Q: What does r2SCAN+rVV10 give for the reaction hexyne → C6H9* + H* (by C-H scission; hexyne = 3-hexyne) on amorphous WO₃ with 4.1 OH/nm² (model of the native oxide on W) (surface cell area 1.46 nm²) (remark: one patch of a glass that a learned potential made)?
A: The length of the new H-O bond in the product is 0.97 Å and the length of the new C-O bond in the product is 1.45 Å.

Task: estimate the r2SCAN+rVV10 result for the reaction Si-H* + RuO4 → Si-(RuO4·H)* on H-terminated 4H-SiC(0001) (one H per surface Si atom) (surface cell area 0.98 nm²) (remark: on the hexagonally stacked one of this polytype's two terraces).
Answer: length of the new H-O bond in the product 0.98 Å and length of the new O-Si bond in the product 1.65 Å

Q: What does r2SCAN+rVV10 give for the reaction Hacac → acac* + H* (by O-H scission; Hacac = acetylacetone (enol)) on m-ZrO₂(-111) hydroxylated with 4.5 bridging OH nm⁻² (surface cell area 1.33 nm²)?
A: The length of the new H-O bond in the product is 0.98 Å and the length of the new O-Zr bond in the product is 2.23 Å.

Q: What does r2SCAN+rVV10 give for the reaction N-H* + RuO4 → N-RuO3(OH)* on OH/NH-covered β-Si₃N₄(0001), with 6.0 OH nm⁻² and 6.0 NH nm⁻² (surface cell area 1.50 nm²) (remark: the slab has a lower form)?
A: The length of the new H-O bond in the product is 0.97 Å and the length of the new Ru-N bond in the product is 2.17 Å.

Q: What does r2SCAN+rVV10 give for the reaction aniline → NHPh* + H* (by N-H scission, opening one of the surface's Si-O bonds) on amorphous SiO₂ with 4.1 × 10¹⁴ F atoms/cm² (surface cell area 1.45 nm²) (remark: one patch of a glass that a learned potential made; the slab has a lower form)?
A: The length of the new H-O bond in the product is 0.98 Å and the length of the new N-Si bond in the product is 1.70 Å.

Q: What does r2SCAN+rVV10 give for the reaction EtOH → OEt* + H* (by O-H scission; EtOH = ethanol) on amorphous MoO₃ slab with a surface OH density of 4.1 per nm², modeling the native oxide on molybdenum (surface cell area 1.46 nm²) (remark: one patch of a glass that a learned potential made)?
A: The length of the new H-O bond in the product is 0.98 Å and the length of the new O-Mo bond in the product is 1.85 Å.

Task: estimate the r2SCAN+rVV10 result for the reaction Hthd → thd* + H* (by O-H scission; Hthd = 2,2,6,6-tetramethyl-3,5-heptanedione (enol)) on a-HfO₂ with a surface OH coverage of 6.7 per nm² (surface cell area 2.39 nm²) (remark: one patch of a glass that a learned potential made; other bonds change too).
Answer: length of the new H-O bond in the product 1.01 Å and length of the new O-Hf bond in the product 2.20 Å

Task: estimate the r2SCAN+rVV10 result for the reaction O-H* + MoOF4 → O-MoF4(OH)* on TiN(111), with a full layer of O in the places of the next N, and H on one O in three (0.93 nm² cell).
Answer: length of the new H-O bond in the product 1.01 Å and length of the new Mo-O bond in the product 2.27 Å

Q: What does r2SCAN+rVV10 give for the reaction Ru(EtCp)(NC4H4) → C11H12NRu* + H* (by C-H scission; Ru(EtCp)(NC4H4) = (ethylcyclopentadienyl)(pyrrolyl)ruthenium) on Cu native-oxide surrogate, Cu₂O(100) with 5.6 bridging OH per square nanometer (surface cell area 1.43 nm²)?
A: The length of the new H-O bond in the product is 0.98 Å and the length of the new C-Cu bond in the product is 1.89 Å.

Q: What does r2SCAN+rVV10 give for the reaction Ru(EtCp)* + H2 → RuH(EtCp)* + H* (with that H on an atom that held the fragment) on amorphous Ta2O5 with 4.7 OH per nm², carrying the product of O-H* + Ru(EtCp)2 → O-Ru(EtCp)* + EtCpH (1.27 nm² cell) (remark: one patch of a glass that a learned potential made; the slab has a lower form)?
A: The length of the new H-O bond in the product is 0.98 Å and the length of the new Ru-H bond in the product is 1.64 Å.

Q: What does r2SCAN+rVV10 give for the reaction Hhfac → hfac* + H* (by O-H scission; Hhfac = hexafluoroacetylacetone (enol)) on a-Al₂O₃ with a surface OH coverage of 7.2 per nm² (surface cell area 1.11 nm²) (remark: one patch of a glass that a learned potential made; the path is probably at a poor site; the slab has a lower form)?
A: The length of the new H-O bond in the product is 1.02 Å and the length of the new O-Al bond in the product is 2.03 Å.

Q: What does r2SCAN+rVV10 give for the reaction Ru(EtCp)* + H2 → RuH(EtCp)* + H* (with that H on an atom that held the fragment) on amorphous TiO₂ surface with 4.1 OH groups per nm² after bis(ethylcyclopentadienyl)ruthenium reacts with O-H* to form O-Ru(EtCp)* and release ethylcyclopentadiene (surface cell area 1.46 nm²) (remark: one patch of a glass that a learned potential made)?
A: The length of the new H-O bond in the product is 0.96 Å and the length of the new Ru-H bond in the product is 1.66 Å.